| crystal | system | functional | remark | result |
|---|---|---|---|---|
| a-In-Ga-O (cation ratio In:Ga = 2:1) | O atom (bonded to 3 In at 2.07 Å), defect-free, quenched sample 6 | HSE06 on r²SCAN geometries | such values missed their lab check; a learned potential made the glass | ¹⁷O quadrupole coupling constant (C_Q) 6.11 MHz |
| hydroxylated (001) face of monoclinic-phase HfO2 with bridge-bonded OH at an areal density of 7.6 nm⁻² | band of the antisymmetric Hf-O stretch of OH bonded to three Hf (mixed with the antisymmetric Hf-O stretch of OH bonded to two Hf; one mode per cell) at the reacting site after the step O-H* + HfCl4 → O-HfCl3* + HCl, 1.1 nm² cell | DFT (PBEsol) | such values missed their lab check in r2SCAN+rVV10; the product may have lower forms; less sure, as it couples to atoms that were held | ν̃_harm 400 cm⁻¹ |